Crystal, System, Functional, Remark, Result
gaseous MoO2(NEt2), name: (diethylamido)dioxomolybdenum, ωB97M-V//ωB97X-D3(BJ), -, Mo 4d share of the extra electron's orbital in the relaxed anion 63 %; Mo 5s share of the extra electron's orbital in the relaxed anion 25 %; O 2p share of the extra electron's orbital in the relaxed anion 9 %; root-mean-square radius of the extra electron's orbital in the relaxed anion 1.6 Å
bare W(110) versus amorphous SiO2 with 4.1 OH per nm², "initial uptake of Hf(NO3)4 after the inhibitor aniline (100 Pa; a full layer wherever it stays), precursor at 10 Pa", transition-state theory on optB88-vdW//r²SCAN+rVV10 (no better than guessing on published processes), "r2SCAN+rVV10 missed its lab check on sticking probabilities; first steps on ideal surfaces, not a film's selectivity; one patch of a glass that a learned potential made; the limits are for a further step that takes 1 s or no time; the slab has a lower form; this approach missed its lab check on selectivity; uptake on W(110) is rough", lower limit of log10 of the uptake rate on W(110) over that on SiO2 (150 °C) 0.0; upper limit of log10 of the uptake rate on W(110) over that on SiO2 (150 °C) 1.5
bare (0001)-oriented α-Al₂O₃ surface, "etch step (*Br)2(*O)3AlBr → the surface without it + AlBr3(g) (AlBr3 leaving; once the site has reacted with 3 HBr), 1.37 nm² cell", r²SCAN+rVV10, the saddle covers only part of the step, "change in the cell's outward dipole (at the transition state, from the surface before the step) -0.10 e Å"
Si-N bond scission by aqueous H₃PO₄ in Si(NH₂)F₂-N(SiH₃)₂ (a model cluster for Si3N4), "3 further explicit waters, etchant at 1 mol/L, associative path", r²SCAN-D4/SMD//B3LYP-D4, "this method missed its lab check; in ωB97M-V/SMD it lies below a neighboring minimum, so is no barrier from that side", "Gibbs energy of the second transition state relative to the separated reactants (2 H transfers, 25 °C) 12.4 kJ/mol"
(01-12) surface of α-AlF₃ at its pentacoordinate site, "reaction Al* + 3 F* + TMEDA(g) → Al vacancy + AlF3(TMEDA)(g) (TMEDA = tetramethylethylenediamine) at a top Al atom (originally bonded to 5 F), 1.92 nm² cell", rev-vdW-DF2//r²SCAN+rVV10, not checked against measurements, overall reaction energy per atom removed 2.77 eV
the gas-phase dissociative ionization e⁻ + MgCl(NHMe) → Mg(NHMe) + Cl⁺ + 2 e⁻, -, r²SCAN-D4//ωB97X-D3(BJ), not checked against measurements, thermochemical threshold energy at 0 K 17.79 eV
α-quartz SiO2(0001) with 9.7 F per nm², "band of the Si-F stretch of F bonded to Si (the higher in wavenumber of 2 such; one mode per cell), 1.4 nm² cell", r²SCAN+rVV10, -, mean length of the stretching bonds 1.564 Å; Cartesian force constant between the bond's two atoms (along the bond) 34.8 eV/Å²
Si-I, "Pt_{Si}–Cᵢ pair, charge -1, spin 1/2, about Cs symmetry, nucleus: Si with 1 C at 1.81 Å and 3 Si at 2.34 to 2.42 Å, 1.81 Å from the atom with the most spin", r²SCAN on HSE06 geometries, the isotropic part lacks core polarization, isotropic ²⁹Si hyperfine coupling a 33.2 MHz; axial ²⁹Si hyperfine coupling b (A∥ = a + 2b) -0.92 MHz